* wurtzite CdS, Na_i center: DD-RSH-CAM distance from the Na atom to its nearest neighbour, S (charge +1) 2.71 Å